Relaxed structures from a DFT study of Cl on S's site next to O on S's site in MoS2 (P63/mmc); 2H polytype, at the measured lattice

They can include metastable forms, forms that only their symmetry keeps from distorting, and reference structures, such as a clean host or a free molecule. Many lattices were held, and may come from another functional. Learned potentials proposed many of the starting structures, and made any amorphous part.

A supercell with the defect (1 Cl, 24 Mo, 1 O and 46 S atoms, net moment 1 μB), relaxed in r2SCAN:
72
Lattice="0 10.9777 0 9.507 -5.4889 0 -3.169 0 -12.324" pbc="T T T"
S 6.313 -1.835 -10.833
S 1.597 0.842 -10.787
S -1.599 0.914 -10.808
S 4.741 0.89 -10.832
S 0.008 3.647 -10.822
S 3.165 3.638 -10.809
S 6.336 3.664 -10.821
S -1.564 6.41 -10.818
S 1.633 6.444 -10.792
S 4.702 6.441 -10.788
S 0.059 9.163 -10.794
O 3.18 -1.826 -10.206
Mo 6.314 -3.657 -9.253
Mo 4.74 -0.929 -9.299
Mo -0.006 1.815 -9.259
Mo 3.164 1.804 -9.252
Mo 6.341 1.823 -9.275
Mo -1.583 4.571 -9.275
Mo 1.587 4.568 -9.259
Mo 4.742 4.568 -9.26
Mo 0.019 7.325 -9.25
Mo -1.586 10.061 -9.258
Mo 1.609 -0.955 -9.191
Mo 3.157 7.357 -9.188
S 6.32 -1.804 -7.725
S -1.601 0.917 -7.706
S 1.566 0.906 -7.695
S 4.771 0.876 -7.725
S 3.167 3.639 -7.707
S 6.333 3.646 -7.715
S -0.009 3.653 -7.714
S -1.581 6.399 -7.718
S 1.584 6.376 -7.689
S 4.743 6.385 -7.694
S -0.021 9.153 -7.686
Cl 3.079 -1.885 -7.399
S 6.339 -3.652 -4.627
S 1.583 -0.902 -4.613
S 4.756 -0.904 -4.62
S 7.926 -0.905 -4.627
S 0.003 1.839 -4.623
S 3.171 1.837 -4.622
S 6.34 1.837 -4.624
S 1.586 4.583 -4.622
S 4.756 4.583 -4.622
S 7.924 4.582 -4.623
S 0.003 7.327 -4.622
S 3.173 7.322 -4.613
Mo 7.924 -4.564 -3.07
Mo 3.173 -1.821 -3.064
Mo 6.342 -1.821 -3.075
Mo 1.586 0.926 -3.064
Mo 4.757 0.923 -3.068
Mo 7.925 0.922 -3.07
Mo 0.001 3.668 -3.069
Mo 3.172 3.668 -3.069
Mo 6.341 3.667 -3.07
Mo 1.587 6.412 -3.066
Mo 4.759 6.412 -3.066
Mo 0.001 9.156 -3.066
S 6.342 -3.645 -1.516
S 1.586 -0.907 -1.512
S 4.763 -0.909 -1.514
S 7.92 -0.908 -1.516
S -0.002 1.84 -1.515
S 3.173 1.838 -1.514
S 6.34 1.837 -1.516
S 1.586 4.581 -1.516
S 4.757 4.582 -1.515
S 7.922 4.584 -1.515
S 0.001 7.326 -1.514
S 3.173 7.326 -1.512

A supercell with the defect (1 Cl, 24 Mo, 1 O and 46 S atoms, net moment 1 μB), relaxed in HSE06:
72
Lattice="0 10.9777 0 9.507 -5.4889 0 -3.169 0 -12.324" pbc="T T T"
S 6.325 -1.84 -10.82
S -1.594 0.916 -10.793
S 1.598 0.85 -10.769
S 4.74 0.904 -10.819
S 3.168 3.645 -10.795
S 0.013 3.65 -10.806
S 6.34 3.668 -10.806
S -1.559 6.414 -10.804
S 1.639 6.447 -10.775
S 4.708 6.441 -10.77
S 0.063 9.169 -10.777
O 3.189 -1.82 -10.194
Mo 6.321 -3.662 -9.251
Mo 4.744 -0.927 -9.312
Mo -0.005 1.82 -9.258
Mo 3.161 1.816 -9.251
Mo 6.346 1.829 -9.278
Mo -1.576 4.576 -9.278
Mo 1.592 4.572 -9.259
Mo 4.745 4.57 -9.259
Mo 0.023 7.329 -9.253
Mo -1.582 10.065 -9.259
Mo 1.615 -0.946 -9.19
Mo 3.165 7.361 -9.187
S 6.322 -1.799 -7.748
S -1.595 0.917 -7.72
S 1.569 0.914 -7.71
S 4.775 0.877 -7.749
S 3.168 3.647 -7.72
S 6.338 3.648 -7.732
S -0.006 3.658 -7.731
S -1.578 6.403 -7.738
S 1.588 6.381 -7.708
S 4.749 6.387 -7.709
S -0.017 9.157 -7.706
Cl 3.067 -1.889 -7.419
S 6.336 -3.655 -4.608
S 1.58 -0.906 -4.596
S 4.752 -0.909 -4.602
S 7.922 -0.909 -4.608
S -0.001 1.835 -4.605
S 3.167 1.833 -4.604
S 6.336 1.834 -4.606
S 1.583 4.579 -4.604
S 4.752 4.579 -4.605
S 7.921 4.578 -4.605
S -0.001 7.323 -4.604
S 3.169 7.319 -4.596
Mo 7.921 -4.569 -3.069
Mo 3.169 -1.825 -3.064
Mo 6.338 -1.825 -3.072
Mo 1.583 0.922 -3.064
Mo 4.753 0.919 -3.067
Mo 7.921 0.918 -3.068
Mo -0.003 3.664 -3.068
Mo 3.168 3.664 -3.068
Mo 6.337 3.663 -3.068
Mo 1.583 6.408 -3.065
Mo 4.755 6.408 -3.065
Mo -0.003 9.152 -3.065
S 6.339 -3.65 -1.531
S 1.583 -0.91 -1.528
S 4.758 -0.912 -1.529
S 7.917 -0.912 -1.531
S -0.005 1.836 -1.53
S 3.169 1.835 -1.529
S 6.336 1.833 -1.531
S 1.582 4.577 -1.53
S 4.753 4.578 -1.531
S 7.919 4.58 -1.531
S -0.003 7.322 -1.529
S 3.17 7.323 -1.527

A supercell with the defect (1 Cl, 24 Mo, 1 O and 46 S atoms, net moment 1 μB), relaxed in PBEsol:
72
Lattice="0 10.9777 0 9.507 -5.4889 0 -3.169 0 -12.324" pbc="T T T"
S 6.31 -1.829 -10.825
S 1.593 0.837 -10.782
S -1.603 0.913 -10.805
S 4.746 0.879 -10.821
S 0.006 3.643 -10.82
S 3.166 3.63 -10.805
S 6.335 3.659 -10.818
S -1.564 6.406 -10.816
S 1.63 6.434 -10.787
S 4.699 6.436 -10.785
S 0.051 9.16 -10.792
O 3.175 -1.833 -10.202
Mo 6.311 -3.651 -9.255
Mo 4.734 -0.938 -9.284
Mo -0.008 1.813 -9.26
Mo 3.169 1.795 -9.252
Mo 6.343 1.818 -9.273
Mo -1.583 4.569 -9.274
Mo 1.585 4.561 -9.259
Mo 4.741 4.565 -9.261
Mo -1.588 10.058 -9.258
Mo 1.608 -0.964 -9.191
Mo 0.018 7.321 -9.25
Mo 3.152 7.358 -9.188
S 6.324 -1.806 -7.721
S -1.604 0.916 -7.711
S 1.563 0.9 -7.7
S 4.775 0.873 -7.723
S -0.01 3.648 -7.715
S 3.167 3.633 -7.712
S 6.332 3.644 -7.717
S -1.579 6.397 -7.719
S 1.583 6.371 -7.692
S 4.741 6.382 -7.698
S -0.024 9.148 -7.687
Cl 3.078 -1.888 -7.417
S 6.341 -3.648 -4.625
S 1.585 -0.899 -4.612
S 4.757 -0.9 -4.619
S 7.928 -0.901 -4.625
S 0.005 1.843 -4.62
S 3.171 1.841 -4.619
S 6.341 1.842 -4.621
S 1.588 4.588 -4.619
S 4.757 4.587 -4.618
S 7.926 4.585 -4.62
S 0.006 7.332 -4.62
S 3.173 7.328 -4.613
Mo 7.927 -4.56 -3.071
Mo 3.174 -1.817 -3.066
Mo 6.344 -1.817 -3.076
Mo 1.587 0.93 -3.065
Mo 4.758 0.927 -3.069
Mo 7.928 0.926 -3.07
Mo 0.003 3.673 -3.07
Mo 3.173 3.672 -3.069
Mo 6.343 3.671 -3.07
Mo 1.589 6.416 -3.066
Mo 4.76 6.417 -3.067
Mo 0.003 9.16 -3.067
S 6.344 -3.643 -1.522
S 1.588 -0.903 -1.516
S 4.762 -0.905 -1.52
S 7.923 -0.904 -1.521
S 0 1.844 -1.518
S 3.174 1.842 -1.517
S 6.342 1.84 -1.52
S 1.586 4.586 -1.518
S 4.758 4.586 -1.519
S 7.924 4.588 -1.519
S 0.003 7.33 -1.516
S 3.175 7.331 -1.515

A supercell with the defect (1 Cl, 24 Mo, 1 O and 46 S atoms, net moment 1 μB), relaxed in RPBE:
72
Lattice="0 10.9777 0 9.507 -5.4889 0 -3.169 0 -12.324" pbc="T T T"
S 6.314 -1.832 -10.847
S 1.595 0.84 -10.801
S -1.6 0.914 -10.823
S 4.746 0.886 -10.844
S 0.008 3.645 -10.837
S 3.166 3.634 -10.823
S 6.336 3.662 -10.835
S -1.564 6.408 -10.833
S 1.63 6.437 -10.807
S 4.702 6.438 -10.804
S 0.054 9.161 -10.81
O 3.178 -1.83 -10.242
Mo 6.314 -3.652 -9.257
Mo 4.74 -0.932 -9.297
Mo -0.006 1.815 -9.262
Mo 3.169 1.798 -9.255
Mo 6.342 1.821 -9.276
Mo -1.582 4.57 -9.277
Mo 1.586 4.564 -9.261
Mo 4.743 4.567 -9.263
Mo 0.018 7.323 -9.252
Mo -1.587 10.059 -9.26
Mo 1.607 -0.959 -9.195
Mo 3.154 7.355 -9.193
S 6.322 -1.805 -7.71
S -1.602 0.918 -7.696
S 1.565 0.904 -7.686
S 4.773 0.875 -7.712
S 3.168 3.636 -7.697
S 6.333 3.646 -7.702
S -0.009 3.65 -7.701
S -1.58 6.398 -7.706
S 1.583 6.372 -7.679
S 4.743 6.384 -7.685
S -0.024 9.15 -7.675
Cl 3.076 -1.888 -7.398
S 6.34 -3.649 -4.636
S 1.584 -0.9 -4.623
S 4.757 -0.903 -4.629
S 7.926 -0.904 -4.637
S 0.003 1.841 -4.633
S 3.171 1.838 -4.632
S 6.34 1.839 -4.634
S 1.586 4.585 -4.633
S 4.756 4.586 -4.632
S 7.925 4.584 -4.633
S 0.004 7.329 -4.633
S 3.173 7.324 -4.622
Mo 7.925 -4.562 -3.067
Mo 3.174 -1.819 -3.061
Mo 6.343 -1.819 -3.07
Mo 1.586 0.928 -3.062
Mo 4.757 0.924 -3.065
Mo 7.926 0.923 -3.067
Mo 0.001 3.671 -3.067
Mo 3.172 3.67 -3.067
Mo 6.341 3.669 -3.068
Mo 1.587 6.414 -3.063
Mo 4.76 6.415 -3.062
Mo 0.001 9.158 -3.064
S 6.343 -3.643 -1.498
S 1.586 -0.904 -1.497
S 4.763 -0.907 -1.496
S 7.921 -0.907 -1.499
S -0.001 1.842 -1.499
S 3.173 1.841 -1.499
S 6.341 1.838 -1.501
S 1.586 4.583 -1.501
S 4.757 4.583 -1.501
S 7.923 4.586 -1.501
S 0.001 7.328 -1.499
S 3.173 7.328 -1.496
